Q: What does r2SCAN + Boltzmann transport with a constant mean free path give for Y3Ni6Ga2 (#229) (structure optimized with r2SCAN) (remark: this method missed its lab check; the bands' parts of the mean Hall coefficient nearly cancel, so unequal scattering could change even its sign)?
A: The ordinary Hall effect (OHE) coefficient at 295 K (weak field, negative for electrons) is -0.180 ×10⁻¹⁰ m³/C.

Q: What does r2SCAN + Boltzmann transport with a constant relaxation time give for AuTe2Cl (#63) (DFT-r2SCAN optimised structure, a0 < c0 < b0) (remark: this method missed its lab check on Hall coefficients for a constant mean free path; without dispersion, so weakly bound layers or chains may lie too far apart; its Fermi surface is small, so slight doping could change this greatly; a component's sign depends on the scattering that is assumed; so anisotropic that a polycrystal's value can lie far from the mean; numerically unsure, as it hardly conducts in one direction)?
A: The weak-field ordinary Hall coefficient at 295 K with the magnetic field along the a axis is -334 ×10⁻¹⁰ m³/C, the low-field ordinary Hall constant at 295 K for a field applied along the b direction (positive if hole-like) is 222 ×10⁻¹⁰ m³/C, the low-field ordinary RH (295 K, H ∥ c) is 40.7 ×10⁻¹⁰ m³/C and the ordinary Hall effect (OHE) coefficient averaged over orientations at 295 K (weak field, negative for electrons) is -23.7 ×10⁻¹⁰ m³/C.

Q: What does r2SCAN+SOC + Boltzmann transport with a constant relaxation time give for Zr5Pb3Te (#193) (structure optimized with r2SCAN) (remark: the same calculation in r2SCAN missed its lab check on Hall coefficients for a constant mean free path)?
A: The weak-field ordinary Hall coefficient at 295 K with the magnetic field along the a axis is 32.7 ×10⁻¹⁰ m³/C, the low-field ordinary RH (295 K, H ∥ c) is -7.24 ×10⁻¹⁰ m³/C and the ordinary Hall effect (OHE) coefficient averaged over orientations at 295 K (weak field, negative for electrons) is 19.4 ×10⁻¹⁰ m³/C.

Q: What does PBEsol + Boltzmann transport with a constant relaxation time give for Heusler LuNi2Sn (Fm-3m) (r2SCAN structure) (remark: the same calculation in r2SCAN missed its lab check on Hall coefficients for a constant mean free path)?
A: The ordinary Hall effect (OHE) coefficient at 295 K (weak field, negative for electrons) is 2.96 ×10⁻¹⁰ m³/C.